DFT results

monoclinic Al2Fe2Se5 [Cm, no. 8] by r²SCAN+U+rVV10 -> density 4.61 g cm⁻³
LiNdGeO4 [Pbcn] by hybrid DFT (HSE06) -> density 5.82 g cm⁻³, energy above the convex hull of competing phases -5 meV/atom
monoclinic La5B2 [C2/c, no. 15], spin-paired calculation by DFT (r2SCAN) -> density 6.30 g cm⁻³, cohesion energy 4.54 eV per atom, total density of states (TDOS) at E_F 0.79 per eV per atom
orthorhombic Sn6CoEr2 [Cmmm, no. 65] by r²SCAN+rVV10 -> density 8.77 g cm⁻³, energy above the convex hull of competing phases 16 meV/atom, total density of states (TDOS) at E_F 0.38 per eV per atom
monoclinic CuVO7Se2 [P21/c, no. 14] by r²SCAN+U+rVV10 -> density 4.45 g cm⁻³, energy above the convex hull of competing phases 3 meV/atom
cubic HeCa16 [Im-3m, no. 229], spin-paired calculation by DFT (r2SCAN) -> density 1.52 g cm⁻³, cohesion energy 1.89 eV per atom, total density of states (TDOS) at E_F 1.039 per eV per atom
LaIr2As2 [P4/nmm] by r²SCAN+rVV10 -> density 12.09 g cm⁻³, energy above the convex hull of competing phases 4 meV/atom, cohesion energy 6.01 eV per atom, total density of states (TDOS) at E_F 0.44 per eV per atom
NaSr3TaO6 [R-3c] by DFT (r2SCAN) -> density 5.83 g cm⁻³, energy above the convex hull of competing phases -42 meV/atom, cohesion energy 5.91 eV per atom